formula, system, functional, remark, result
Ru(0001) slab with H adatoms in threefold fcc sites at full monolayer coverage, "surface Ru atom (bonded to 3 H and 9 Ru, and to Si of the adsorbate; 0.2 Å above the adsorbate-free surface's top heavy atom; one of 2 alike) beside intact adsorbed SiH3, surface coverage 0.99 nm⁻²", r2SCAN ΔSCF on r2SCAN+rVV10 geometries, "its lab check passed, but had no case like this; a bond of the surface opens", "Ru 3d5/2 binding energy (referenced to the Fermi level, calibrated to one measured line) 280.03 eV; Ru 3d5/2 CLS relative to the substrate component 0.03 eV; Ru 3d5/2 XPS shift due to initial-state effects, measured from the substrate's own peak -0.08 eV; screening component of the substrate-referenced ruthenium 3d5/2 binding-energy shift 0.11 eV"
hydroxylated m-ZrO2(-111) at a bridging OH coverage of 4.5 nm⁻², "Ru atom (bonded to 7 C) of intact adsorbed tricarbonyl(1,3-cyclohexadiene)ruthenium, surface coverage 0.75 nm⁻²", HSE06 ΔSCF on r2SCAN+rVV10 geometries, "its lab check passed, but had no case like this; its calibration, in a metal, may not carry over; less sure for a transition metal in a compound", "Ru 3d5/2 core-level binding energy (CLBE, from the surface's pre-adsorption vacuum level, aligned to one measured peak) 286.82 eV"
bare GaN (10-10) substrate, "Ru atom (bonded to 9 C, and to Ga of the surface) of intact adsorbed RuCp2, surface coverage 1.01 nm⁻²", r2SCAN ΔSCF on r2SCAN+rVV10 geometries, "its lab check passed, but had no case like this; partly dissociated, with a bond stretched by over 18%; its calibration, in a metal, may not carry over; less sure for a transition metal in a compound", "Ru 3d5/2 core-level binding energy (CLBE, from the surface's pre-adsorption vacuum level, aligned to one measured peak) 285.41 eV"
amorphous HfO2 with a surface fluorine density of 6.7 nm⁻², "Ru atom (bonded to 10 C) of intact adsorbed Ru(EtCp)2, surface coverage 0.84 nm⁻²", r2SCAN ΔSCF on r2SCAN+rVV10 geometries, "its lab check passed, but had no case like this; one small patch, and a learned potential made the glass; the surface is metastable, as it has a lower form; its calibration, in a metal, may not carry over; less sure for a transition metal in a compound", "Ru 3d5/2 core-level binding energy (CLBE, from the surface's pre-adsorption vacuum level, aligned to one measured peak) 285.70 eV"